First-principles data

r²SCAN run on (0 0 1) orthorhombic Ti₃Pt₂Zn surface (Pmma, #51) finished: surface energy per unit area = 1.90 J/m2
r2SCAN+rVV10 run on (2 0 1) monoclinic As₄S₄ surface (C2/c, #15) finished: surface energy per unit area = 0.19 J/m2
r²SCAN run on Sr3GeO5 (I4cm), (211) surface (remark: perhaps lowered by a distortion) finished: surface energy per unit area = 1.10 J/m2
r²SCAN run on (0 1 1) orthorhombic Ca₂Pd₂Bi surface (Fdd2, #43) finished: surface energy per unit area = 0.72 J/m2